Calculated properties

formula & case & theory & remark & result \\
\hline
Al(CH₃)-covered Ir(211) & cell cross-section 1.09 nm^2 & RPBE//rev-vdW-DF2 & not checked against measurements & E_f per adsorbate at 9.1 nm⁻² (average, referenced to Al(s), CH₄(g) and H₂(g)) -1.00 eV; E_f per adsorbate at 11.0 nm⁻² (average, referenced to Al(s), CH₄(g) and H₂(g)) -0.60 eV \\
CH₃O/Al₃Sc(111), Al/Sc-terminated surface & cell cross-section 1.16 nm^2 & RPBE//rev-vdW-DF2 & not checked against measurements; the surface itself rearranges; at best metastable in rev-vdW-DF2; may be far too high, as forms that rebuild the surface were set aside & E_f/adsorbate (mean) at 12.1 per nm², gas references CH₄, H₂O and H₂ 1.28 eV \\